## gaseous Sc(NEtMe)2(OH), name: bis(ethylmethylamido)(hydroxo)scandium
ωB97M-V//ωB97X-D3(BJ) results
scandium 4s content of the orbital containing the added electron in the relaxed negative ion: 36 %
scandium 3d content of the orbital containing the added electron in the relaxed negative ion: 31 %
excess-electron MO fraction outside the free atoms' occupied AO shells (optimized anion): 28 %
rms radius of the added electron's orbital at the anion equilibrium geometry: 2.6 Å